crystal & space group & theory & remark & excess enthalpy over a mechanical mixture of R-3c Y2O3 and R-3c Ti2O3 [meV atom⁻¹] \\
\hline
Y3TiO6 & No. 146 & optB88-vdW & doubtful: it includes the strain energy of another functional's geometry & 72.54 \\